At the RPBE ΔSCF on r2SCAN+rVV10 geometries level, a surface Ti atom (bonded to 5 N, and to S of the adsorbate; 0.1 Å below the adsorbate-free surface's top heavy atom) beside intact adsorbed SO2 on bare TiN(100) (coverage 0.86 per nm²) (remark: its lab check passed, but had no case like this; its calibration, in a metal, may not carry over) shows a core-level Ti 2p3/2 binding energy (from the Fermi level, calibrated to one measured line) of 454.76 eV.